{"formula": "In1 Mn1 Te3 Y1", "sg": "Pnma, no. 62", "xc": "r2SCAN+rVV10", "electron effective mass me* along the a direction [m_e]": 0.97, "electron effective mass along the c axis [m_e]": 2.2, "me*[010] [m_e]": 2.8}
{"formula": "C13H18N4O2S", "sg": "P-1", "xc": "r2SCAN+rVV10 shifted to the HSE06 gap", "refractive index for 589 nm light polarised at an angle of 35° to the a-axis": 1.69, "refractive index at 589 nm in a direction 19° from the b axis": 1.79, "refractive index (589 nm, 5° from c)": 1.84}
{"formula": "Cu2AlS3", "sg": "Imm2", "xc": "r2SCAN", "E_f [eV/atom]": -0.7}
{"formula": "Ga1 Ge2 In2 Rh1 Sc3", "sg": "Amm2, no. 38", "xc": "r2SCAN", "average Bader charge of Sc [e]": 1.52, "average Bader charge of Rh [e]": -1.43, "average Bader charge of In [e]": -0.03, "average Bader charge of Ga [e]": 0.01, "average Bader charge of Ge [e]": -1.54}
{"formula": "At1 Ba1 Mn1 O2", "sg": "Cmcm, no. 63", "xc": "r2SCAN+U+rVV10", "Mn spin moment magnitude (with SOC) [Bohr magnetons]": 3.23}
{"formula": "S1 Se1 Sn4 Te2", "sg": "P2/m, no. 10", "xc": "r2SCAN+rVV10", "mean Bader atomic volume of tin [Å3]": 24.2, "mean Bader atomic volume of tellurium [Å3]": 36.7, "mean Bader atomic volume of selenium [Å3]": 29.8, "mean Bader atomic volume of sulfur [Å3]": 27.4}
{"formula": "YTc2", "sg": "P63/mmc", "xc": "r2SCAN", "absorptive part of the interband relative permittivity at 3 eV": 18, "absorptive part of the interband relative permittivity at 5 eV": 7.5}
{"formula": "Ca2 Cu1 Ge4 Mn3", "sg": "P-4m2, no. 115", "xc": "r2SCAN", "nearest-neighbour bond length d(Cu–Ge) [Å]": 2.49, "nearest-neighbour bond length d(Mn–Ge) [Å]": 2.49, "minimum Ge–Ge interatomic distance [Å]": 2.53, "nearest-neighbour bond length d(Ca–Ge) [Å]": 3.20}